First-principles data

compound; space group; system; theory; remark; result
Heusler TaCo2Al; -; Sr replacing Ta, on 1 of 8 sublattice sites; PBEsol+SOC; -; "density of states within about 0.4 eV of the Fermi level 0.606 states/eV per atom; net spin moment of the cell 12 μB; largest spin moment on one atom 0.866 μB; largest orbital moment on one atom, in size 0.047 μB"
Mg7TiH16; Fm-3m; neutral Ti-on-Mg antisite (site 2 of 2), 24-atom cell; r2SCAN+SOC; -; "density of states within about 0.4 eV of the Fermi level 0.097 states/eV per atom; net spin moment of the cell 2.235 μB; largest spin moment on one atom 0.803 μB; largest orbital moment on one atom, in size 0.004 μB"
Hf4TaC5; R-3m; neutral antisite Ta on the Hf sublattice (site 1 of 2), calculated in a cell of 30 atoms; optB88-vdW; -; density of states within about 0.4 eV of the Fermi level 0.218 states/eV per atom
La6Sn2Te3S; P-1; K replacing La (next to 2 S, 1 Sn and 3 Te), on 1 of 18 sublattice sites; hybrid DFT (HSE06); -; density of states within about 0.4 eV of the Fermi level 0.285 states/eV per atom
Ti7MoCN3; Cm; -; DFT (LDA); -; density of states within about 0.4 eV of the Fermi level 0.505 states/eV per atom
La2Au4GaGe3; P-4m2; Tl replacing Ga, on 1 of 4 sublattice sites; DFT (PBEsol); -; density of states within about 0.4 eV of the Fermi level 0.372 states/eV per atom
BaMg2Ga6; Immm; Zn replacing Ga (3-fold site), on 1 of 24 sublattice sites; GAM; -; density of states within about 0.4 eV of the Fermi level 0.370 states/eV per atom
C15 NbCo2; -; Mg replacing Nb, on 1 of 8 sublattice sites; DFT (PBEsol); -; "density of states within about 0.4 eV of the Fermi level 1.448 states/eV per atom; spin polarisation near the Fermi level -7.51 %; net spin moment of the cell 3.941 μB; largest spin moment on one atom 0.264 μB"
SnSi5; Cmc21; neutral interstitial Sn, calculated in a cell of 36 atoms; hybrid DFT (HSE06); -; density of states within about 0.4 eV of the Fermi level 0.128 states/eV per atom
Y2FeAl4Ge2; I4/mmm; neutral Ge-on-Al antisite, 36-atom cell; r2SCAN+SOC; -; density of states within about 0.4 eV of the Fermi level 0.333 states/eV per atom
cattierite (CoS2); -; neutral vacant Co site, calculated in a cell of 24 atoms; DFT (r2SCAN); -; "density of states within about 0.4 eV of the Fermi level 0.303 states/eV per atom; spin polarisation near the Fermi level 98.72 %; net spin moment of the cell 5.001 μB; largest spin moment on one atom 0.850 μB"
Ba3Ga2Ge2; Immm; Pb replacing Ga, on 1 of 10 sublattice sites; DFT (PBEsol); -; density of states within about 0.4 eV of the Fermi level 0.465 states/eV per atom
Ti3S5Te; P31m; -; BEEF-vdW; -; density of states within about 0.4 eV of the Fermi level 0.347 states/eV per atom
CaCu3S3; R-3; Sr replacing Ca, on 1 of 8 sublattice sites; DFT (r2SCAN); -; density of states within about 0.4 eV of the Fermi level 0.631 states/eV per atom
Ni5Al2Ge; C2/m; -; DFT (PBEsol); doubtful: the average over energy may be far from the value at the Fermi level itself, and can even change the other way; density of states within about 0.4 eV of the Fermi level 0.576 states/eV per atom
Sc5MoN6; C2/m; -; HSE12s; -; density of states within about 0.4 eV of the Fermi level 0.297 states/eV per atom
MnFe7Pt3Ni3; P4mm; -; BLYP; -; "density of states within about 0.4 eV of the Fermi level 0.997 states/eV per atom; spin polarisation near the Fermi level -30.49 %; largest spin moment on one atom 2.787 μB"
Ba5As2; C2/c; -; hybrid DFT (HSE06); -; density of states within about 0.4 eV of the Fermi level 0.728 states/eV per atom
Ti3ZnC2; P63/mmc; neutral C vacancy, 48-atom cell; HISS; -; density of states within about 0.4 eV of the Fermi level 0.297 states/eV per atom
hR24-WB3; -; -; DFT (PBEsol); -; density of states within about 0.4 eV of the Fermi level 0.105 states/eV per atom
U2Ni2Sn; P4/mbm; -; DFT (LDA); -; "density of states within about 0.4 eV of the Fermi level 2.091 states/eV per atom; spin polarisation near the Fermi level 22.50 %; largest spin moment on one atom 0.661 μB"
Ca2Pt3Zn; R-3m; neutral vacant Ca site, calculated in a cell of 24 atoms; vdW-DF-cx; -; density of states within about 0.4 eV of the Fermi level 0.396 states/eV per atom
Pt3Cu4Al; R3m; Mn replacing Cu (site 4 of 4), dopant: Mn, 25%; DFT (LDA); -; "density of states within about 0.4 eV of the Fermi level 0.729 states/eV per atom; spin polarisation near the Fermi level 8.51 %; net spin moment of the cell 3.224 μB; largest spin moment on one atom 2.997 μB"
Ni4MnFe3; I4/mmm; -; hybrid DFT (HSE06); -; "density of states within about 0.4 eV of the Fermi level 0.395 states/eV per atom; spin polarisation near the Fermi level -49.66 %; largest spin moment on one atom 3.749 μB"